DFT results

* Ta$_2$Co$_{12}$P$_7$ (tantalum cobalt phosphide) (P$\bar{6}$, No. 174): WC (remark: doubtful: the average over energy may be far from the value at the Fermi level itself, and can even change the other way) spin polarisation near the Fermi level -13.09 %
* TiVO$_4$ (titanium vanadium oxide) (I$\bar{4}$m2, No. 119): vdW-DF (remark: doubtful: differences from other cells or methods may come from unequal k-meshes, smearings or other settings) spin polarisation near the Fermi level 98.62 %